An In atom (bonded to 6 O at 2.08 to 2.36 Å) in amorphous InGaZnO4 (cooled at 270 K/ps) (defect-free, quenched sample 7) was studied in LAK on r2SCAN geometries (remark: such values missed their lab check, which had only other elements; a learned potential made the glass; the sign means little, as η is near 1), where its quadrupole coupling C_Q of ¹¹⁵In equals 182 MHz.
antipolar orthorhombic (Pbca) Hf0.5Zr0.5O2 with Al on 12.5% of the cation sites, Ti on 6.25% of the cation sites and compensating vacancies on 3.12% of the O sites (stress-free, one quasi-random Hf13Zr13Al4Ti2O62 cell) was studied in DFT-r2SCAN (remark: not checked against measurements; a more distorted form of the stress-free polar phase is lower), where its energy relative to the polar Pca21 phase equals 21.3 meV per formula unit.
Within transition-state theory on ωB97M-V//r2SCAN+rVV10, the reaction aniline → NHPh* + H* (by N-H scission, opening one of the surface's Si-O bonds) on α-cristobalite SiO2(101) with 4.9 Cl per nm² (1.63 nm² cell, gas at 10 Pa) (remark: r2SCAN+rVV10 missed its lab check on sticking probabilities; with estimated vibrations) is found to have a log10 of the rate constant of the reaction from the adsorbed state in s⁻¹ (250 °C) of -6.0.
Br<sub>N</sub> in wurtzite GaN was studied in DFT-HSE06 (remark: a further charge may be stable), where its highest stable charge equals 2 e and its lowest stable charge equals 0.00 e.
The reaction SiMe3(NHSiMe3) → SiMe3* + NHSiMe3* (SiMe3(NHSiMe3) = hexamethyldisilazane) on pristine Mo(110) (slab cell with a surface area of 1.12 nm²) was studied in rev-vdW-DF2//r2SCAN+rVV10 (remark: not checked against measurements), where its reaction energy (from the separated reactants to the adsorbed products) equals -2.16 eV.
The etch step (*Si)3SiH + H2O(g) + H2O(g) → (*Si)3Si(OH) + H2(g) + H2O(g) (H2O replacing H, with a second H2O as the proton's relay) on Si(111), with one H on each top Si atom (1.15 nm² cell) was studied in transition-state theory on ωB97M-V//r2SCAN+rVV10 (remark: r2SCAN+rVV10 missed its lab check on barriers), where its log10 of the rate constant of crossing the barrier in s⁻¹ (from the adsorbed state, 25 °C) equals -12.6, its log10 of the rate constant of crossing the barrier in s⁻¹ (from the adsorbed state, 250 °C) equals -3.0 and its log10 of the rate constant of crossing the barrier in s⁻¹ (from the adsorbed state, 600 °C) equals 1.9.
Within harmonic transition-state theory on r2SCAN+rVV10//rev-vdW-DF2, *Ru(CH<sub>2</sub>CHCH<sub>2</sub>)<sub>2</sub> + *O → *Ru(CH<sub>2</sub>CHCH<sub>2</sub>)(CH<sub>2</sub>CHCH) + *OH on Ru(0001) (remark: the same calculation in rev-vdW-DF2 missed its lab check on barriers; a lower path, on which other bonds change too, may exist; the barrier may be far too high, as the path may not begin at the reactant's lowest pose) is found to have a log10 of the forward rate constant in s⁻¹ (200 °C, per site at unit coverages) of -5.3, a log10 of the forward rate constant in s⁻¹ (300 °C, per site at unit coverages) of -1.9, a log10 of the forward rate constant in s⁻¹ (400 °C, per site at unit coverages) of 0.4 and a log10 of the backward rate constant in s⁻¹ (300 °C, per site at unit coverages) of -0.5.
wurtzite-structure AlN with 16.7% of its cation sites occupied by In ((0001) thin film under +2% biaxial strain, one quasirandom Al<sub>40</sub>In<sub>8</sub>N<sub>48</sub> supercell, monodomain state) was studied in r2SCAN+rVV10, where its clamped-ion piezoelectric constant e33 equals -0.42 C/m², its internal-strain part of the piezoelectric constant e33 equals 2.16 C/m² and its clamped-ion elastic constant C33 equals 414 GPa.
Ge [Fd-3m, no. 227] (stretched along [100] with all other stress components relaxed to a constant 8 GPa hydrostatic pressure, stress and strain in excess of their hydrostatic values) was studied in DFT-r2SCAN, where its strain enthalpy (at 15% tensile strain) equals 169.6 meV/atom, its strain enthalpy (at 17.5% tensile strain) equals 226.1 meV/atom and its strain enthalpy (at 20% tensile strain) equals 287.0 meV/atom.
Within PBEsol ΔSCF on r2SCAN+rVV10 geometries, an Al atom (bonded to 2 C and Cl, and to O of the surface) of intact adsorbed AlMe2Cl on hydroxyl-covered monoclinic HfO<sub>2</sub>(-111) with OH densities of 2.3 nm⁻² (terminal) and 2.3 nm⁻² (bridging) (coverage = 0.76/nm2) (remark: its lab check passed, but had no case like this; its calibration, in a metal, may not carry over) is found to have a core-level Al 2p3/2 binding energy (from the vacuum level of the adsorbate-free surface, calibrated to one measured line) of 77.99 eV.
the gas-phase reaction SiMe3(iBu) → SiHMe3 + Me2C=CH2 was studied in transition-state theory on ωB97M(2)//PBE0-D3(BJ) (remark: not checked against measurements), where its log10 of the high-pressure rate constant in s⁻¹ (200 °C) equals -25.2, its log10 of the high-pressure rate constant in s⁻¹ (300 °C) equals -18.5 and its log10 of the high-pressure rate constant in s⁻¹ (400 °C) equals -13.8.
Within PBEsol ΔSCF on r2SCAN+rVV10 geometries, an F atom (in C4F3; bonded to C; F-C 1.31 Å; one of 2 alike) of reacted hexafluorobutadiene (split into 3 × F (on Al and Ru) and C4F3 (on Al and Ru)) on bare (110) face of RuAl (coverage = 1.00/nm2) (remark: not checked against measurements; other products may be lower) is found to have a core-level F 1s binding-energy shift (relative to F bonded to C in gaseous C4F6, 1.31 Å from its heavy neighbour, after adding the adsorbate-free surface's work function) of -2.47 eV.
Within one-shot HSE06 on r2SCAN+rVV10 orbitals and geometries, an unsupported (110) nanosheet comprising 8 cationic layers of orthorhombic Pca21-ZrO<sub>2</sub> (P ∥ c, 3 HCl(ads) per face, 37 Å² cell) (remark: this method missed its lab check; sensitive to the arrangement of H; the k-mesh can miss a band edge) is found to have an ionisation energy (from the bulk band edge, mean of both faces) of 9.41 eV.
Within r2SCAN+rVV10, Hf(MeCp)2Me(OMe) adsorbed on bare RuO2(110) (molecular adsorption, coverage 0.85 nm⁻²) (remark: partly dissociated, with a bond stretched by over 18%; the slab's magnetism is unchecked; the slab's magnetism is probably much exaggerated; at best metastable, as a reacted form is lower in r2SCAN+rVV10; a bond of the surface opens) is found to have a deformation energy of the surface of 2.63 eV, a deformation energy of the adsorbate of 2.35 eV, an interaction energy of the deformed adsorbate and surface of -7.71 eV and a nonlocal dispersion term of the adsorption energy of -1.17 eV.